When NH₂NH adsorbed on Mo(321) with an Cl precoverage of 7.2 nm⁻² (1.11 nm² cell) is calculated with rev-vdW-DF2, the shortest adsorbate-to-substrate N–Mo bond distance is 2.14 Å, the internal N-H bond length of the adsorbate is 1.03 Å and the nitrogen–nitrogen bond length in the adsorbate is 1.45 Å.